Computed values

Calculations on CuCo9Fe2 (P4/mmm) with r2SCAN meta-GGA yield a density of electronic states g(E) within roughly 0.4 eV on either side of the Fermi level of 0.751 states/eV per atom, a spin polarization P close to the Fermi level of -63.60 % and a maximum local spin moment of 2.869 Bohr magnetons.
Calculations on Mn2Pd4InPb (R-3m) with DFT (PBEsol) yield a C13 of 97.71 GPa, a C33 of 211.5 GPa, a C44 of 27.05 GPa, a maximum local spin moment of 3.985 Bohr magnetons, a νH of 0.408 and a speed of sound (longitudinal, polycrystalline) of 3.998 km/s.
With r2SCAN meta-GGA, we obtain for Sc3Pb7 (Cmmm) a density of electronic states g(E) within roughly 0.2 eV on either side of the Fermi level of 0.513 states/eV per atom, a VRH shear modulus G of 18.90 GPa, an aggregate Young's modulus Y (VRH) of 51.08 GPa, a νH of 0.351, a speed of sound (longitudinal, polycrystalline) of 2.883 km/s and a vt (polycrystal) of 1.380 km/s.
With DFT (PBEsol), we obtain for NbMnCdZnO6 (P1) (ferromagnetic configuration) a cell volume per atom of 11.2 Å³ per atom.